1. monoclinic Sc3PdAg3O8 [C2/m, #12], neutral Ag monovacancy (V_{Ag}) (site 2 of 2), 30 atoms/cell: r²SCAN (remark: doubtful) M_tot per cell 0.447 μ_B, largest atomic spin magnetic moment 0.093 μ_B
2. alpha-germanium nitride, Ge-site Co (Co_{Ge}) (site 1 of 2), 1/12 substitution: r²SCAN M_tot per cell 5 μ_B, largest atomic spin magnetic moment 2.917 μ_B
3. tetragonal ScGe2TaO8 [I-4m2, #119], O-site N (N_{O}) (site 1 of 2), 1/32 substitution: r2SCAN+D3(BJ) M_tot per cell 1 μ_B, largest atomic spin magnetic moment 0.639 μ_B
4. monoclinic CsGaSe2 [C2, #5], Se-site I (I_{Se}) (6-fold site), 1/16 substitution: GGA-PBEsol M_tot per cell 1 μ_B, largest atomic spin magnetic moment 0.236 μ_B
5. Hf2TiVO8 [Pmmm], neutral O vacancy (next to 2 Hf and 1 V), 36-atom cell: r2SCAN+D3(BJ)-ATM M_tot per cell 5 μ_B, largest atomic spin magnetic moment 1.413 μ_B
6. orthorhombic SrCuBiS3 [Cmcm, #63], neutral Bi monovacancy (V_{Bi}), 36 atoms/cell: GGA-PBEsol (remark: doubtful: the moment doesn't fit the electron count, so bands are partly filled on this k-mesh) M_tot per cell 0.773 μ_B, largest atomic spin magnetic moment 0.058 μ_B
7. rhombohedral Sn2Ge3SiN8 [R3m, #160], neutral Sn monovacancy (V_{Sn}) (6-fold site), 28 atoms/cell: r²SCAN M_tot per cell 4 μ_B, largest atomic spin magnetic moment 0.547 μ_B
8. orthorhombic CrAl [Pnma, #62], neutral Cr monovacancy (V_{Cr}) (next to 10 Al and 4 Cr), 32 atoms/cell: mBEEF (remark: doubtful: the moment doesn't fit the electron count, so bands are partly filled on this k-mesh) M_tot per cell 2.537 μ_B, largest atomic spin magnetic moment 2.824 μ_B
9. rhombohedral Ba2LaNbO6 [R-3, #148], Nb-site Mo (Mo_{Nb}), 1/4 substitution: r²SCAN M_tot per cell 0.999 μ_B, largest atomic spin magnetic moment 0.771 μ_B
10. rhombohedral Ba2MgB2O6 [R-3m, #166], B-site Cd (Cd_{B}), 1/8 substitution: GGA-PBEsol M_tot per cell 1 μ_B, largest atomic spin magnetic moment 0.189 μ_B
11. orthorhombic CaF2 (calcium fluoride) [Pnma, #62], Ca-site W (W_{Ca}), 1/8 substitution: GGA-PBEsol M_tot per cell 4.001 μ_B, largest atomic spin magnetic moment 2.864 μ_B
12. rhombohedral K4NaAt5 [R-3m, #166], neutral At monovacancy (V_{At}) (site 2 of 3), 30 atoms/cell: MS0 M_tot per cell 1.001 μ_B, largest atomic spin magnetic moment 0.017 μ_B